Task: estimate the r2SCAN result for La3PdCu2In3 (space group P-62m).
Answer: unscreened plasma energy of free electrons 2.99 eV, least unscreened plasma energy over polarisations 2.34 eV, lowest plasmon 11.83 eV, sunlight absorbed by an opaque piece 43 %, daylight through a 10 nm film 21 % and width of hyperbolic range 0.00 eV

Task: estimate the r2SCAN result for LaAgAuAl2 (space group I-4m2).
Answer: width of hyperbolic range 0.00 eV and mean interband ε2 from 800 to 2500 nm 27